DFT (r2SCAN) predicts that monoclinic UCrBa$_2$S$_6$ (C2/m) has a largest on-site spin moment (sphere-integrated) of 2.67 Bohr magnetons.

r2SCAN+U predicts that monoclinic FeNa$_3$O$_3$ (P2$_1$/c) has a largest on-site spin moment (sphere-integrated) of 3.67 Bohr magnetons and a stabilization energy of the best altermagnetic state over the best competing magnetic state of -1.1 meV per magnetic atom.

r2SCAN+rVV10 gives monoclinic SnCrS$_3$ (P2$_1$/m) a largest on-site spin moment (sphere-integrated) of 2.80 Bohr magnetons.

DFT (r2SCAN) predicts that tetragonal Zn$_3$TiSc$_2$ (P4/mmm) has a largest on-site spin moment (sphere-integrated) of 0.81 Bohr magnetons.